Simulation summary

cubic InAuMg [No. 216] was studied in r²SCAN, where its net spin moment equals 0.00 μB/atom.